First-principles data

LAK on r²SCAN geometries predicts that an O atom (bonded to 4 In; to 3 In without the defect; 3.36 Å from the defect) at an O vacancy (charge 0; the missing O was bonded to 2 In, 1 Ga and 1 Zn; nearest metals In at 1.9 Å, Ga at 2.2 Å, Zn at 2.4 Å, In at 2.8 Å and Ga at 3.5 Å) in non-crystalline In–Ga–Zn oxide with [In]:[Ga]:[Zn] = 2:3:1 (remark: such values missed their lab check; a learned potential made the glass) has a ¹⁷O QCC (C_Q) of 2.07 MHz.

r²SCAN predicts that an O atom (bonded to 3 Ga and 1 Zn at 1.84 to 2.37 Å) in Ga-Zn-O in the amorphous phase (Ga:Zn at. ratio 2:1) (defect-free, quenched sample 3) (remark: such values missed their lab check; a learned potential made the glass) has a ¹⁷O QCC (C_Q) of 5.02 MHz and a ηQ of 0.54.

rev-vdW-DF2 gives N2H4 adsorbed on Ru(10-15) with a precoverage of 5.9 C2H5 nm⁻² (1.35 nm² cell) (remark: the layer has a lower arrangement that the search missed; the search may have missed a lower arrangement of the layer) a q_ads (Bader) of 0.07 e, an adsorption-induced work function shift Δφ of -0.30 eV and a harmonic ν_max of the adsorbate of 3428 cm^-1.

DFT-LDA gives cation-deficient wurtzite Al0.75Sc0.25N with 2.08% of cation sites vacant to compensate Si on 6.25% of cation sites ((0001) film at +1% biaxial strain, one quasi-random Al32Sc12Si3N48 cell, uniform polarization reversal through the layered hexagonal structure) (remark: not checked against measurements) a polarization switching barrier of 182.2 meV per formula unit, an energy difference between the reversed and initial states at fixed dopant positions of -0.8 meV per formula unit and a ½ΔP on switching, c-axis component of 110.0 μC/cm2.

HSE06-D3(BJ)//r²SCAN+rVV10 gives the etch step *NH + HBr(g) → Br (held as an anion, near the surface but with no covalent bond to it) + *NH-H (HBr splitting its H-Br bond) on GaN(10-10) surface with one NH2 on every surface Ga atom and one H on every surface N atom (0.99 nm² cell) (remark: not checked against measurements) an E(product) − E(separated reactants) of 0.46 eV.

RPBE predicts that NiSi [Pnma] (MnP-type structure, axes b < a < c, in uniaxial strain normal to (010), lateral lattice held) (remark: not well converged with the k-mesh, so an early peak may not be real) has a true stress σ at a tensile strain of 1.2% of 2.36 GPa, a true stress σ at a tensile strain of 3% of 5.74 GPa, a true stress σ at a tensile strain of 6% of 10.9 GPa, a true stress σ at a tensile strain of 9% of 15.5 GPa and a true stress σ at a tensile strain of 12% of 19.6 GPa.

B2GP-PLYP-D3(BJ)//ωB97X-D3(BJ) predicts that the gas-phase dissociative ionization e⁻ + Zr(NMe2)3(O2CH) → Zr(NMe2)2(O2CH) + NMe2⁺ (rearranged) + 2 e⁻ (remark: not checked against measurements) has a thermochemical threshold Eth(0 K) of 9.66 eV.

r²SCAN+rVV10 predicts that LaLuO3 in its perovskite form ((111) film at +2% biaxial strain, space group P21/c) (remark: not checked against measurements) has a CN_eff(Lu) of 6, a maximum displacement d_max of Lu from its ideal site of 0.00 angstrom and a maximum displacement d_max of O from its ideal site of 0.73 angstrom.

PBEsol with a finer k-mesh on r²SCAN+rVV10 geometries gives a wurtzite AlN(0001) thin-film capacitor with its top and bottom Al(111) electrodes shorted together (8 cation planes thick, fcc Al strained to fit the film, abrupt single-domain model, polarized from bottom to top, with one N vacancy in the layer of cation plane 5 from the bottom, one per 58 Å², neutral cell) (remark: not checked against measurements; an electrode reconstructed) an uncorrected energy cost of creating a vacancy, taking N2 at 0 K as the reference state of 5.27 eV.

RPBE on rescaled rev-vdW-DF2 geometries gives outward diffusion of F at the Rh(100) surface (the most weakly bound atom of an adsorbed layer of 10.4 F atoms/nm² (6 per cell), with the others left on the surface, from its most stable site 2.15 to 4.3 Å deep to that up to 2.15 Å deep) (remark: not checked against measurements; the saddle leads to a state with a displaced host atom; the saddle leads to a state with another adatom moved; not the effective barrier, as the route passes a lower minimum that would trap the atom) an energy of the saddle point relative to the starting site, without zero-point energy of 0.39 eV.

transition-state theory on PBEsol with r²SCAN+rVV10's prefactor predicts that a single Ag atom adsorbed at a close-packed step of Al(100) (remark: the same calculation in r2SCAN+rVV10 missed its lab check on barriers; the prefactor is assumed, and may be tenfold off) has a kex,down per path (T = 25 °C) of 110 s⁻¹, a kex,down per path (T = 100 °C) of 14000 s⁻¹, a kex,down per path (T = 250 °C) of 3.4e+06 s⁻¹ and a kex,down per path (T = 400 °C) of 7.1e+07 s⁻¹.

r²SCAN+rVV10 gives a bilayer of SnSSe (S-Sn-Se from the bottom) on SnSSe (Se-Sn-S from the bottom) sliding from AcB CaB to AcB AbC stacking (sites lettered from the bottom, anions in capitals) (remark: this method missed its lab check) a shear domain wall width (Frenkel-Kontorova model) of 3.62 nm.

PBEsol at r²SCAN's lattice gives a boron atom occupying a gallium lattice site paired with a magnesium atom occupying a gallium lattice site in zinc blende AsGa (charge -1, Cs symmetry) a ⟨d(B–As)⟩ (defect B, 4 neighbors, 64-site cell, 1 k-point) of 2.157 angstrom and a ⟨d(Mg–As)⟩ (defect Mg, 4 neighbors, 64-site cell, 1 k-point) of 2.549 angstrom.

r²SCAN+rVV10 predicts that COS on the fully Si–H terminated Si(111) surface (coverage 0.87 per nm², intact) has an adsorbate net charge from Bader analysis of -0.01 e and a ΔE_vac on adsorption of -0.06 eV.

r²SCAN-D4//ωB97X-D3(BJ) predicts that the gas-phase silylation Hf(N(CH3)2)3Cp + SiH4 → Hf(N(CH3)2)2(SiH3)Cp + HN(CH3)2 (remark: not checked against measurements) has an activation enthalpy at 298 K relative to the separated reactants on the singlet surface of 111.6 kJ/mol.

rev-vdW-DF2 predicts that the band of the antisymmetric deformation of CH3 bonded to N (mixed with the umbrella of CH3 bonded to N; 12 modes per cell) at the reacting site after the step C-H* + Hf(NMe2)4 → C-Hf(NMe2)3* + HNMe2 on hydrogen-terminated diamond (111) surface with one H on each surface C (0.9 nm² cell) (remark: not checked against measurements; the product may have lower forms) has an IR band intensity per simulation cell (electric field along the surface normal) of 17 km/mol.

r²SCAN gives one impact of a neutral 50 eV Ar atom on Si0.5Ge0.5(100)-(2×1):Cl surface with one Cl bonded to each dimer atom (incident along the normal, on a line that passes 1.58 Å from Cl 1.9 Å above the top and 1.82 Å from Si 2.5 Å below the top, slab at 0 K, at the moment of the greatest force on the projectile) (remark: not checked against measurements; one trajectory, not a mean) a potential energy relative to the slab at rest and the projectile at infinity of 28.07 eV.

RPBE//rev-vdW-DF2 predicts that the reaction MoI4* + Si* → MoI3* + SiI* on Si-terminated Mo3Si(110) precovered with 17.7 Si per nm² (1.35 nm² cell) (remark: this method puts whole depositions too far uphill; the surface itself rearranges; the search may have missed a lower arrangement of the layer) has an energy change of the surface reaction, each species adsorbed on its own of -1.52 eV.

rev-vdW-DF2 predicts that the reaction Al(CH3CH(CH2)CH3)3Cl* + NiCl* → Al(CH3CH(CH2)CH3)2Cl* + Ni(CH3CH(CH2)CH3)Cl* on Al-terminated Ni2Al3(10-11) (remark: this method missed its lab check; the saddle is only one stage's, and another may be higher; DFT didn't follow the whole path; the saddle is mainly another motion than the bond's breaking) has an ETS − EIS, with the reactants adsorbed separately as the initial state of 0.70 eV.

HISS gives V_P near the interface of Al2O3 with the In-terminated (001) face of InP (2.0 Å into the InP from interface 1, the upper cation-terminated (001) face of InP against Al2O3) (remark: one site in one model; includes a wider rearrangement of the stack; the same calculation in HSE06 missed its lab check) a thermodynamic charge-state transition energy (+3/+1) from the valence band top of InP of 0.14 eV, a thermodynamic charge-state transition energy (+1/0) from the valence band top of InP of 1.42 eV and a thermodynamic charge-state transition energy (0/-1) from the valence band top of InP of 1.54 eV.

r²SCAN predicts that an O atom (bonded to 2 In and 1 Zn; to 2 In and 2 Zn without the defect; 2.60 Å from the defect) at interstitial H (charge -1; as H on metal; nearest metals Zn at 1.6 Å, In at 2.0 Å, Zn at 2.4 Å, Zn at 2.6 Å and Zn at 3.2 Å) in non-crystalline In–Ga–Zn oxide with [In]:[Ga]:[Zn] = 5:1:6 (remark: not checked against measurements; a learned potential made the glass; usually not the lowest form at this charge; includes a lasting rearrangement of the glass; without the cell's charged background, about 0.2 eV higher per unit of positive charge; with the core hole its sign may differ) has an O 1s BE shift (initial state only) vs. mean O BE of the defect-free film of -0.25 eV and an O 1s binding energy shift in the initial-state approximation, relative to the same atom without the defect of 0.10 eV.

r²SCAN+rVV10 gives polar orthorhombic ZrO2 (Pca2₁) with N on 3.12% of anion sites, charge-compensated by vacancies on 1.56% of O sites ((001) film at +2% biaxial strain, Zr32O61N2 cell, uniform polarization reversal with the polar and spacer layers swapping roles) (remark: not checked against measurements) an energy difference between the reversed and initial states at fixed dopant positions of 23.8 meV per formula unit and a ½ΔP on switching, c-axis component of 43.1 μC/cm2.

optB88-vdW//rev-vdW-DF2 gives NO adsorbed on Mo(110) precovered with 1.1 PhMe per nm² (1.75 nm² cell) (remark: the same calculation in rev-vdW-DF2 missed its lab check on clean surfaces; the clean surface's cell may differ in width) an adsorption energy relative to that on the clean surface (positive = destabilized) of -0.05 eV.

rev-vdW-DF2 gives the reaction Ir(MeCp)(cod)* + O* → Ir(cyclo[C(CH2)CHCHCHCH])(cod)* + OH* on Ir(211) precovered with 7.7 O per nm² (1.82 nm² cell, cod: 1,5-cyclooctadiene) (remark: this method missed its lab check on clean surfaces' barriers; an adsorbed state may be short-lived) an ETS − EIS, with the reactants adsorbed separately as the initial state of 1.17 eV.